Pm-3m BaNbO3(110) on P-4m2 Ga2AsP(100) [zincblende (110)] | r²SCAN+rVV10 | minimum interfacial distance 1.97 Å | interfacial dipole energy -0.96 eV
P-3m1 AgScSe2(10-10) on Fm-3m Na2Se(110) | r²SCAN+rVV10 | work of interfacial separation 0.78 J m-2 | minimum interfacial distance 2.72 Å | interfacial dipole energy 1.75 eV
As_Si at the TiSi(101)/Si(001) interface, areal density 1.69 × 10¹⁴ cm⁻² | DFT (r2SCAN) (remark: a nearly equal site gives another shift; an idealized interface; this method failed its lab check) | electron SBH 0.12 eV | p-type Schottky barrier height 0.66 eV
P63/mmc WB2(0001) on Fd-3m C(100) | r²SCAN+rVV10 with HSE06 band edges (remark: this method failed a lab check: a barrier's change between two metals on one substrate) | Schottky barrier to the conduction band 3.99 eV | Schottky barrier to the valence band 1.31 eV
cubic CdSe(100) on LaP(100) | r²SCAN+rVV10 | work of interfacial separation 0.97 J m-2 | minimum interfacial distance 2.57 Å | interfacial dipole energy 0.88 eV
interface of Al0.8125Ga0.1875As0.3125P0.6875 with Hg0.25Zn0.25Cd0.5S (substrate: Ge(110)) | HSE06 + SOC (remark: this method failed a lab check: barrier for electrons) | conduction-band offset (Hg0.25Zn0.25Cd0.5S minus Al0.8125Ga0.1875As0.3125P0.6875) -0.802 eV
AlGaN2(10-10) covered by V3Sb | r²SCAN with HSE06 band edges (remark: this method failed its lab check) | Schottky barrier to the conduction band 1.21 eV | Schottky barrier to the valence band 2.98 eV
P63/mmc InGaO3(0001) on R-3 La4Ti3O12(0001) | r²SCAN+rVV10 | work of interfacial separation 0.44 J m-2 | minimum interfacial distance 2.68 Å | interfacial dipole energy 0.65 eV
crystalline NbRu on a ZrO2 substrate, with 2 interfacial O atoms per nm² | r²SCAN with HSE06 band edges (remark: a learned potential made the glass; doubtful) | Schottky barrier to the valence band 3.837 eV
hexagonal C(0001)/AlF3(0001) interface | r²SCAN+rVV10 with HSE06 band edges (remark: this method failed a lab check: a barrier's change between two metals on one substrate) | Schottky barrier to the conduction band 0.53 eV | Schottky barrier to the valence band 10.220 eV
Fm-3m Pd(110) on P-6m2 WC(10-10) | r²SCAN+rVV10 | work of interfacial separation 4.27 J m-2 | minimum interfacial distance 1.96 Å | work function of Pd minus that of WC -0.67 eV
AuSc on amorphous HfSiO4 | DFT (r2SCAN) (remark: a learned potential made the glass; this method failed a lab check: effective work function on HfO₂) | effective workfunction Φ_eff 3.767 eV
W3V on a SiO2 substrate | DFT (r2SCAN) (remark: a learned potential made the glass) | effective workfunction Φ_eff 4.046 eV | work function Φ of the detached electrode 4.192 eV
AlF3(10-14) on Rh(111) | r²SCAN+rVV10 (remark: this method missed its lab check) | bulk static dielectric constant of the film material along the film normal 4.94 | bulk ε∞ of the film material along the surface normal 1.98
YF3(010)/La2Hf2O7(110) | r²SCAN+rVV10 with HSE06 band edges | valence-band offset (YF3 minus La2Hf2O7) -3.37 eV | conduction-band offset (YF3 minus La2Hf2O7) 1.04 eV
InGaAs2(110) covered by Y3Si5 | DFT (r2SCAN) | interface energy -0.05 J m-2